CdAs2O6 [P-31m]
functional: HSE
calculated band gap: 4.2 eV

YMoO3 [Pnma]
functional: r2SCAN+U+rVV10, without spin-orbit coupling, at 300 K
electron density-of-states effective mass: 1.13 m_0
density of states effective mass of holes m_dh: 4.88 m_0

Fe5Pd7(100) [P4/mmm]
functional: GGA-PBEsol
surface energy σ: 2.1 J/m2

YNi2Ga(11-24) [P63/mmc], no spin
functional: r2SCAN+rVV10
surface energy σ: 1.8 J/m2

In2AlP3 [Cc]
functional: r2SCAN+rVV10
ΔE_f: -0.5 eV/atom

RePt8 [I4/mmm]
functional: r²SCAN
volume per atom: 15 Å³/atom

MgAl2O4 spinel [Fd-3m]
functional: HSE
calculated min. direct gap: 7.24 eV

CaNbPd6 [P4/mmm]
functional: r²SCAN
shear modulus G: 70 GPa
tensile modulus: 180 GPa

NaBiS2 [R-3m]
functional: DD-r2SCANH with spin-orbit coupling
excess of the smallest direct bandgap over the fundamental bandgap at the DD-r2SCANH level: 0.10 eV

Rb2ZnGeTe4 [I-42m], (211) surface
functional: r²SCAN
surface energy σ: 0.2 J/m2

Na6ZnO4(11-20) [P63mc]
functional: r²SCAN
surface energy σ: 0.6 J/m2

Bi(N3)3(100) [P-1]
functional: r2SCAN+rVV10
semilocal IP: 6.74 eV
electron affinity at the semilocal level: 4.22 eV

Fe4Co5 [I4/mmm]
functional: r²SCAN
maximum local magnetic moment: 3.08 Bohr magnetons
magnetization: 2.38 T
magnitude of the spin polarization at the Fermi level: 19 %
E(lowest non-FM order) − E(FM): 71 meV per magnetic atom

K2Pb2O3 [I213]
functional: G0W0@r2SCAN (with r2SCAN's spin-orbit coupling added)
calculated lowest direct energy gap at the G0W0 level including spin–orbit interaction: 2.34 eV
lowest direct bandgap relative to the fundamental bandgap (one-shot GW with spin-orbit interaction): 0.02 eV

ordered Ga0.75Al0.25P [I-42m]
functional: HSE
hole Fermi surface complexity factor (HSE06): 2.3
hole mass m_h along the lowest-mass direction with the HSE06 hybrid functional: 0.55 m_0
largest principal hole effective mass (HSE06): 0.57 m_0
smallest HSE06-calculated vertical energy distance from the hole band to the next band near the VB edge: 0.00 eV
assured valence-band Fermi surface complexity factor N_v*K* from HSE06: 2.3
assured hole DOS mass m_dh calculated with the HSE06 hybrid functional: 0.96 m_0

K2GeSe3 [P-1]
functional: r2SCAN+rVV10
volumetric mass density: 3.49 g/cm3
decomposition energy (negative if stable): -10 meV/atom
E_coh: 3.34 eV/atom
lab value: density 3.48 g/cm³ (triclinic, directly measured density)

Ba3Sc2WO9 [P-3m1], (01-11) surface
functional: r²SCAN
remark: from the mean of two faces 2.1 eV apart; about 1.2 eV more on a face of like energy
electron affinity at the semilocal level: 1.99 eV
semilocal IP: 4.90 eV

ordered Mg0.5Hg0.25Cd0.25S [Pc]
functional: r2SCAN+rVV10
volume per atom: 24 Å³/atom

Zr2V3Si4 [Pnma]
functional: r²SCAN
ΔE_f: -0.8 eV/atom

Mn3Pd7(20-1) [C2/m]
functional: r²SCAN
surface energy σ: 1.8 J/m2

MgV2O6 [Pnma]
functional: r²SCAN
volumetric mass density: 3.82 g/cm3
decomposition energy (negative if stable): 117 meV/atom
E_coh: 5.68 eV/atom

antipovite (Cu5O2(PO4)2)
functional: r2SCAN+U+rVV10
maximum local magnetic moment: 0.70 Bohr magnetons
magnetization: 0.00 T
E(lowest non-FM order) − E(FM): -14.7 meV per magnetic atom

BaRhZn3(101) [Imma]
functional: r2SCAN+rVV10
remark: perhaps lowered by a distortion
surface energy σ: 1.0 J/m2

Zr8N5(100) [C2/m]
functional: r²SCAN
surface energy σ: 2.4 J/m2

Ba24NiSn7O40 [I-4]
functional: r²SCAN
volume per atom: 19 Å³/atom

Cu16CoMo7O32 [P1]
functional: r²SCAN
volume per atom: 13 Å³/atom

PbSi7 [P-43m]
functional: r2SCAN+rVV10
relative area of the {100} form in the equilibrium morphology: 12.8 %

BaMg8Zn15S24 [P1]
functional: r2SCANh
net magnetization: 0.0 μB/atom

YO(OH) [P21/m]
functional: r²SCAN
volume per atom: 11 Å³/atom

Rh2HfSn [I4/mmm]
functional: r²SCAN
volumetric mass density: 12.52 g/cm3
decomposition energy (negative if stable): 3 meV/atom
E_coh: 5.96 eV/atom
N(E_F): 0.30 per eV per atom

LiSO3F [C2/m]
functional: r²SCAN
ΔE_f: -1.9 eV/atom

Hf2C(01-11) [P-3m1]
functional: r²SCAN
vacuum work function: 3.9 eV